Simulation summary

When adsorbed atomic O on β-Si3N4(0001) (6.0 OH/nm², 6.0 NH/nm²) (coverage 0.67 per nm²) is calculated with r2SCAN on r2SCAN+rVV10 geometries (remark: the surface is metastable, as it has a lower form; a bond of the surface opens), the adsorption-induced vacuum level shift ΔE_vac (relative to the surface without adsorbate) is -0.25 eV.
We ran r2SCAN on r2SCAN+rVV10 geometries on reacted XeF2 (split into Xe (with no bond to the surface) and 2 × F (on Hf)) on hydroxylated m-HfO2(001) at a bridging OH coverage of 7.6 nm⁻² (coverage 0.95 per nm²) (remark: other products may be lower) and found that its adsorption-induced vacuum level shift ΔE_vac (relative to the surface without adsorbate) is -0.16 eV.
When intact adsorbed MeOH on pristine α-Al2O3(1-102) (coverage 0.82 per nm²) is calculated with r2SCAN on r2SCAN+rVV10 geometries, the adsorption-induced vacuum level shift ΔE_vac (relative to the surface without adsorbate) is -0.39 eV.
We ran r2SCAN on r2SCAN+rVV10 geometries on the adsorbed product of the step OH* + tBuOH → OtBu* + H2O on hydroxylated anatase TiO2(001), with 4.7 terminal OH per nm² (coverage 0.78 per nm²) (remark: the real surface's full reconstruction is left out; the product may have lower forms) and found that its adsorption-induced vacuum level shift ΔE_vac (relative to the surface without adsorbate) is -0.35 eV.
We ran r2SCAN on r2SCAN+rVV10 geometries on the adsorbed product of the step O-H* + O-SiF3* → (O)2SiF2* + HF (earlier: SiF4 binds at O-H and loses F as HF) on amorphous SiO2 with a surface OH density of 4.1 nm⁻² (coverage 0.69 per nm²) (remark: one small patch, and a learned potential made the glass; the surface is metastable, as it has a lower form; the product may have lower forms) and found that its adsorption-induced vacuum level shift ΔE_vac (relative to the surface without adsorbate) is 0.28 eV.
When intact adsorbed EtI on hydroxylated m-ZrO2(-111) at a bridging OH coverage of 4.5 nm⁻² (coverage 0.75 per nm²) is calculated with r2SCAN on r2SCAN+rVV10 geometries, the adsorption-induced vacuum level shift ΔE_vac (relative to the surface without adsorbate) is -0.34 eV.
When reacted SiHMe3 (split into C3H10OSi (with OH from the slab, with no bond to the surface) and H (on Si)) on (OH + H)/Si0.5Ge0.5(100) (Si–OH and Ge–H on each dimer, alternate sides of the row) (coverage 0.82 per nm²) is calculated with r2SCAN on r2SCAN+rVV10 geometries (remark: one random arrangement of the alloy; other products may be lower), the adsorption-induced vacuum level shift ΔE_vac (relative to the surface without adsorbate) is -0.01 eV.
When the adsorbed product of the step O-H* + InEt3 → O-InEt2* + C2H6 on (0001) face of wurtzite-structure ZnO after hydroxylation, carrying 5.6 OH bridges per nm² (coverage 0.92 per nm²) is calculated with r2SCAN on r2SCAN+rVV10 geometries (remark: the slab has an unscreened polarization field; the product may have lower forms), the adsorption-induced vacuum level shift ΔE_vac (relative to the surface without adsorbate) is 0.88 eV.
We ran r2SCAN on r2SCAN+rVV10 geometries on the adsorbed product of the step OH* + H2S → SH* + H2O on OH-covered β-Ga2O3(010) (terminal hydroxyl density 5.8 nm⁻², bridging hydroxyl density 5.8 nm⁻²) (coverage 0.73 per nm²) (remark: the product may have lower forms) and found that its adsorption-induced vacuum level shift ΔE_vac (relative to the surface without adsorbate) is 0.14 eV.
When the adsorbed product of the step O-H* + WF6 → O-WF5* + HF on Ge(100)-(2×1) with one OH and one H coadsorbed on each dimer in a non-alternating arrangement along the row (coverage 0.78 per nm²) is calculated with r2SCAN on r2SCAN+rVV10 geometries (remark: the product may have lower forms), the adsorption-induced vacuum level shift ΔE_vac (relative to the surface without adsorbate) is 0.66 eV.
When intact adsorbed WF6 on non-crystalline Si2N2O with 1.7 NH2, 3.4 OH and 3.4 NH terminations per nm² (coverage 0.85 per nm²) is calculated with r2SCAN on r2SCAN+rVV10 geometries (remark: one small patch, and a learned potential made the glass; the surface is metastable, as it has a lower form; a bond of the surface opens), the adsorption-induced vacuum level shift ΔE_vac (relative to the surface without adsorbate) is 1.12 eV.
We ran r2SCAN on r2SCAN+rVV10 geometries on the adsorbed product of the step Si-H* + NiCp2 → Si-Ni(C5H5)* + CpH on (2×1)-reconstructed Si(100) surface with each dimer atom capped by one H (coverage 0.85 per nm²) (remark: the product may have lower forms) and found that its adsorption-induced vacuum level shift ΔE_vac (relative to the surface without adsorbate) is -0.35 eV.